First-principles data

Q: What does HSE12s give for Mg2Cd3S5(100) surface (I-4m2) (4.1 Å film)?
A: The theoretical band gap Eg is 3.5 eV.

Task: estimate the DFT (PBEsol) result for the (11-20) surface of Cd3ZnS4 (R3m) (10.1 Å film).
Answer: E_vac − E_VBM 6.0 eV

Q: What does HSE06 hybrid DFT give for TiNb2C2(110) surface (C2/c) (8.9 Å film)?
A: The theoretical band gap Eg is 0.0 eV.

Q: What does DFT (PBEsol) give for the neutral Mg vacancy (V_Mg) in MgLaNi2Ga2 (P-3m1) (24-atom cell)?
A: The electronic density of states near the Fermi level (within about 0.4 eV) is 0.667 states/eV per atom.

Task: estimate the optB86b-vdW result for VNi(110) surface (P4/mmm) (10.6 Å film).
Answer: electronic density of states near the Fermi level (within about 0.2 eV) 1.211 states/eV per atom

Task: estimate the r2SCAN meta-GGA result for TaPd5Al4(101) surface (P4/mmm) (11.6 Å film).
Answer: mean NN distance 2.584 Å, geometric slab thickness excluding atomic radii 11.30 Å and minimum interatomic distance 2.518 Å

Q: What does r2SCAN+D3(BJ)-ATM+SOC give for Ti3Ta(100) surface (Imm2) (4.2 Å film)?
A: The electronic density of states near the Fermi level (within about 0.2 eV) is 1.213 states/eV per atom.

Q: What does r2SCAN meta-GGA give for RbGaF3 (P-1)?
A: The a-axis length is 4.593 Å, the c is 6.710 Å and the mass density is 3.739 g cm⁻³.

Q: What does HSE06 hybrid DFT give for Ag3Cu4(010) surface (Cm) (6.9 Å film)?
A: The vacuum work function is 4.1 eV.

Q: What does DFT (PBEsol) give for Hf5MoN6(10-10) surface (P-62m) (9.2 Å film)?
A: The vacuum work function is 3.9 eV.

Task: estimate the r2SCAN meta-GGA result for ZrPd3Ge3Si (Pm).
Answer: a-axis length 6.004 Å, cell parameter along the b axis 3.298 Å and c 6.786 Å

Task: estimate the AM05 result for Sn substituting for Ge (3-fold site) in Ca3Pt2Rh2Ge4 (C2/m) (1 in 12) (remark: doubtful: it includes the strain energy of another functional's geometry).
Answer: energy of substitution 0.5 eV